Calculated properties

CO adsorbed on bare Nb(110), coverage 0.81 per nm², intact by vdW-DF2 => shortest interfacial C-Nb bond, adsorbate C to substrate Nb 2.07 Å